DFT results

Crystal & Space group & System & Method & Remark & Result \\
\hline
BaPtP2 & P2/m, monoclinic & - & HSE06 & - & density of electronic states g(E) within roughly 0.4 eV on either side of the Fermi level 0.069 states/eV per atom \\
Ti5Ge2Sb & I4/mcm, tetragonal & - & HSE06 & - & density of electronic states g(E) within roughly 0.4 eV on either side of the Fermi level 0.695 states/eV per atom \\
Ge4Si5C3 & P3m1, trigonal & - & OFR2 & - & density of electronic states g(E) within roughly 0.4 eV on either side of the Fermi level 0.162 states/eV per atom \\
americium(III) chloride (AmCl3) & P6_3/m, hexagonal & neutral Li interstitial, 24 atoms per supercell & HSE06 & doubtful & density of electronic states g(E) within roughly 0.4 eV on either side of the Fermi level 0.288 states/eV per atom; spin polarization around the Fermi energy 100 % \\